Calculated properties

At the RPBE//rev-vdW-DF2 level, the reaction HCOOH* → HCOO* + H* on Mo(110) precovered with 2.3 (Cp) per nm² (1.75 nm² cell) shows an activation barrier relative to the adsorbed reactant of 0.53 eV and an activation barrier for the back reaction starting from separately adsorbed products of 1.72 eV.

According to RPBE//rev-vdW-DF2, the dissociation step *CCHCHCHCCHCHC → *CCHCHCHC + *CHCHC on N/Rh(111) with 4.0 N atoms per nm² already on the surface (A = 1.01 nm²) (remark: the layer rearranges into a higher form than its reference, and a lower one may exist) has an activation barrier relative to the adsorbed reactant of 1.14 eV, an activation barrier for the back reaction starting from separately adsorbed products of 1.35 eV and a transition-state energy relative to that on the clean surface, both referenced to the gas phase of 0.93 eV.

According to rev-vdW-DF2, the reaction Al(Cp)* → Al* + (Cp)* on Al/Co-terminated CoAl(110) (remark: this method missed its lab check) has an activation barrier relative to the adsorbed reactant of 0.97 eV and an energy of the activated complex relative to the reactant in the gas phase of -2.03 eV.

According to optB88-vdW//rev-vdW-DF2, the bond scission of adsorbed HCHO that gives HCO* and H* on ruthenium (0001) (remark: the same calculation in rev-vdW-DF2 missed its lab check) has an activation barrier relative to the adsorbed reactant of 0.21 eV and an energy of the activated complex relative to the reactant in the gas phase of -1.15 eV.

At the optB88-vdW//rev-vdW-DF2 level, the elementary step NH2NH(ad) → NH2(ad) + NH(ad) on ε-TaN(10-11) terminated by N atoms (remark: the same calculation in rev-vdW-DF2 missed its lab check) shows an activation barrier relative to the adsorbed reactant of 0.27 eV.

At the r²SCAN+rVV10//rev-vdW-DF2 level, the elementary step SiFI* + * → SiF* + I* on C54-TiSi2(111) with Si termination (remark: the same calculation in rev-vdW-DF2 missed its lab check; the saddle has no imaginary mode on a rigid slab) shows an activation barrier relative to the adsorbed reactant of 0.43 eV.

At the RPBE//rev-vdW-DF2 level, dissociation of adsorbed CH2OH into adsorbed CHOH and an adsorbed H atom on Ni-terminated δ-Ni2Si(100) (axes b < a < c) shows an activation barrier relative to the adsorbed reactant of 0.51 eV.

According to RPBE//rev-vdW-DF2, the bond scission of adsorbed CH3C(CH2)NC that gives CH3C(CH)NC* and H* on nickel (111) has an activation barrier relative to the adsorbed reactant of 0.38 eV.

At the RPBE//rev-vdW-DF2 level, the bond scission of adsorbed W(CH3)2 that gives W(CH2)(CH3)* and H* on tungsten (110) shows an activation barrier relative to the adsorbed reactant of 0.44 eV.

According to r²SCAN+rVV10//rev-vdW-DF2, dissociation of adsorbed SiBrN(CH3)2 into SiN(CH3)2* and Br* on Si-terminated TaSi2(10-12) (remark: the same calculation in rev-vdW-DF2 missed its lab check) has an activation barrier relative to the adsorbed reactant of 0.73 eV.

At the r²SCAN+rVV10//rev-vdW-DF2 level, the reaction AlClI* → AlCl* + I* on Al-terminated θ-CuAl2(001) (remark: the same calculation in rev-vdW-DF2 missed its lab check; the saddle has no imaginary mode on a rigid slab) shows an activation barrier relative to the adsorbed reactant of 0.49 eV.

According to RPBE//rev-vdW-DF2, the reaction Ir(cyclo[CH2CHCHCHCHCH])(MeCp)* → Ir(MeCp)* + cyclo[CH2CHCHCHCHCH]* on Ir(111) (remark: the barrier may be far too high, as the path may not begin at the reactant's lowest pose) has an activation barrier relative to the adsorbed reactant of 0.23 eV.

At the RPBE//rev-vdW-DF2 level, the reaction CH3CCH* → CH3CC* + H* on Al/Rh-terminated RhAl(110) shows an activation barrier relative to the adsorbed reactant of 1.33 eV and an energy of the activated complex relative to the reactant in the gas phase of -0.12 eV.

According to rev-vdW-DF2, the reaction Al(C2H5)2(acac)* → Al(C2H5)(acac)* + C2H5* on Al/Ir-terminated IrAl(110) (acac: acetylacetonate) (remark: this method missed its lab check; a bond is so stretched that an adsorbate may be little more than its pieces) has an activation barrier relative to the adsorbed reactant of 0.33 eV.

At the r²SCAN+rVV10//rev-vdW-DF2 level, dissociation of adsorbed CH2C into adsorbed CHC and an adsorbed H atom on Si-terminated IrSi(011) (axes b < a < c) (remark: the same calculation in rev-vdW-DF2 missed its lab check) shows an activation barrier relative to the adsorbed reactant of 1.23 eV.

At the optB88-vdW//rev-vdW-DF2 level, dissociation of adsorbed B2 into 2 B adatoms on the Si-terminated NbSi2(10-12) surface (remark: the same calculation in rev-vdW-DF2 missed its lab check; the surface itself rearranges; a lower path, on which other bonds change too, may exist) shows an activation barrier relative to the adsorbed reactant of 0.93 eV.

According to r²SCAN+rVV10//rev-vdW-DF2, Mo(NH2)Cl3* → Mo(NH)Cl3* + H* on the Mo/N-terminated β-Mo2N(001) surface (remark: the same calculation in rev-vdW-DF2 missed its lab check; may include the slab's own magnetism) has an activation barrier relative to the adsorbed reactant of 1.60 eV.

At the rev-vdW-DF2 level, the reaction RuO4* → RuO3* + O* on Al-terminated RuAl(100) precovered with 4.7 C2H5 per nm² (1.07 nm² cell) (remark: this method missed its lab check on clean surfaces' barriers; the layer rearranges into a higher form than its reference, and a lower one may exist; only an estimate, as no saddle converged) shows an activation barrier relative to the adsorbed reactant of 0.20 eV, an energy of the activated complex relative to the reactant in the gas phase of -6.01 eV and a transition-state energy relative to that on the clean surface, both referenced to the gas phase of 1.12 eV.

According to rev-vdW-DF2, surface decomposition of SiClF3* to SiF3* + Cl* on the Si termination of tetragonal-phase WSi2(112) (remark: this method missed its lab check) has an activation barrier relative to the adsorbed reactant of 0.50 eV and an energy of the activated complex relative to the reactant in the gas phase of 0.22 eV.

According to rev-vdW-DF2, surface decomposition of SiF2I2* to SiF2I* + I* on the Si termination of tetragonal-phase MoSi2(112) (remark: this method missed its lab check) has an activation barrier relative to the adsorbed reactant of 0.23 eV and an energy of the activated complex relative to the reactant in the gas phase of -0.32 eV.

According to RPBE//rev-vdW-DF2, dissociation of adsorbed CoH(PF3)2 into Co(PF3)2* and H* on Si-terminated CoSi2(111) has an activation barrier relative to the adsorbed reactant of 0.08 eV.

At the r²SCAN+rVV10//rev-vdW-DF2 level, the bond scission of adsorbed CH2C(CH)OH that gives CH2C(CH)O* and H* on copper (111) (remark: the same calculation in rev-vdW-DF2 missed its lab check) shows an activation barrier relative to the adsorbed reactant of 1.31 eV.

At the optB88-vdW//rev-vdW-DF2 level, the decomposition of CNH* into CN* and H* over Ni/Si-terminated NiSi(010) (lattice constants ordered b < a < c) (remark: the same calculation in rev-vdW-DF2 missed its lab check) shows an activation barrier relative to the adsorbed reactant of 0.89 eV.